PBEsol+DMFT gives Sb_Sn in CrSnO2 in P63/mmc (site fraction 1/8) a largest long-lived d-shell local moment in the paramagnetic state of 2.942 μB and a largest instantaneous d-electron local moment of 3.078 μB.

PBEsol+DMFT gives a film with its surfaces parallel to the (110) planes of TiMnIrZn (approximately 8 Å thick, with Zr on the outermost Ti sites) a largest long-lived d-shell local moment in the paramagnetic state of 3.185 μB and a largest instantaneous d-electron local moment of 3.398 μB.